First-principles data

formula	symmetry	case	theory	remark	result
W₂Co₃Pt₄	C2/m	(100) slab, 12.1 Å slab	HSEsol	-	calculated band gap 0.00 eV
ZrCr5MoP4	Amm2	-	SevenNet-l3i5 (machine-learned potential)	doubtful: the cell and its end members may not have kept one structure	energy of mixing from ZrCr6P4 and ZrMo6P4 in the P-6m2 structure 0.095 meV/atom
HfSHBr	-	substitutional Ta impurity at the Hf site in a sheet, 1/9 substitution	PBEsol+SOC	doubtful: the moment doesn't fit the electron count, so bands are partly filled on this k-mesh	net spin moment of the cell 0.835 μB; largest spin moment on one atom 0.418 μB; largest orbital moment on one atom, in size 0.052 μB
K₂InBiBr₆	R3	substitutional Cd impurity at the In site, 1/4 substitution	r2SCAN meta-GGA	-	lattice constant a 8.010 Å; lattice constant c 20.56 Å; mean distance from the doped site to its 6 nearest neighbours 2.943 Å; change in volume per atom -2.599 %
Hf₄NO	P1̄	-	r2SCAN meta-GGA	-	density of states within about 0.4 eV of the Fermi level 0.418 states/eV per atom
Sr₂Rh	-	(111) thin film, thickness ≈ 8 Å, Na substituted for the outermost Sr	HSE06 hybrid DFT	-	calculated smallest direct gap 0.650 eV
L12 TaRh₃	-	substitutional Sr impurity at the Ta site, 1/8 substitution	r2SCAN meta-GGA	doubtful	substitution energy 3.15 eV
Mg₄Zn₃	R3̄	-	DFT-LDA	-	density of states within about 0.4 eV of the Fermi level 0.305 states/eV per atom
BaSrCdAs₂	Cmc2₁	(110) slab, 8.7 Å slab	MS-PBEl	-	electron affinity 1.77 eV
Fe₂PVO₇	-	(010) thin film, thickness ≈ 8 Å, indexed as {11-20} in the underlying hexagonal cell, S substituted for the outermost O	HSE06 hybrid DFT	-	net moment 0.73 μB per atom
hcp Ag	P6₃/mmc	Sb substitutional, 5.56% Sb doping	DFT-LDA	-	density of states within about 0.4 eV of the Fermi level 0.288 states/eV per atom
Ag₄Zn₅	I4/mmm	(100) slab, 4.1 Å slab	DFT (PBEsol)	-	surface energy 1.17 J/m²
Nb₂V₃Al	R3̄m	-	DFT-LDA	-	density of states within about 0.4 eV of the Fermi level 1.102 states/eV per atom
SiGe	Cm	(010) slab, slab thickness 5.9 Å, H-passivated	r2SCAN meta-GGA	-	distance between the film's outermost nuclei other than H 3.912 Å; shortest distance between two atoms other than H 2.341 Å
KSO₄	P1̄	substitutional P impurity at the O site (site 4 of 4), 1/16 substitution	SCAN+rVV10	-	net spin moment of the cell 1 μB; largest spin moment on one atom 0.363 μB
KInF3	R-3	-	DFT (PBEsol)	-	energy of formation -2.46 eV per atom
Sn₃Si₄Ge₇	Imm2	neutral Sn vacancy defect (site 3 of 3), relative to the pure elements, supercell of 28 atoms	DFT (PBEsol)	-	defect formation energy 2.44 eV
Pd₆CuAs	I4/mmm	(100) slab, 4.0 Å slab	HSE06 hybrid DFT	-	work function 4.97 eV
Pt₃NiCu₄	Amm2	neutral Cu vacancy defect (next to 7 Cu, 1 Ni and 4 Pt), 32 atoms per supercell	r2SCAN meta-GGA	-	density of states within about 0.4 eV of the Fermi level 0.800 states/eV per atom; spin polarisation near the Fermi level -32.15 %; net spin moment of the cell 3.757 μB; largest spin moment on one atom 0.766 μB
Hf₃ZrBi₂P₂	P3m1	substitutional Sb impurity at the Bi site (next to 6 Hf), 12.5% Sb doping	r2SCAN meta-GGA	-	lattice constant a 3.840 Å; lattice constant c 13.37 Å; mean distance from the doped site to its 6 nearest neighbours 2.956 Å; change in volume per atom -0.423 %
Cu₂HgGeS₃Se	Cm	substitutional In impurity at the Hg site, 1/4 substitution	r2SCAN+D3(BJ)-ATM	doubtful	net spin moment of the cell 0.167 μB; largest spin moment on one atom 0.022 μB
Ti₃InAl₂	P4/mmm	(110) slab, 8.1 Å slab	r2SCAN+SOC	-	work function 4.11 eV
MgSc₂Hf	P4/mmm	(110) slab, 4.5 Å slab	r2SCAN meta-GGA	-	calculated band gap 0.00 eV
AuZn₂Ga	P4/mmm	-	HSE06 hybrid DFT	-	density of states within about 0.2 eV of the Fermi level 0.218 states/eV per atom; mean Fermi velocity 11.94 10⁵ m/s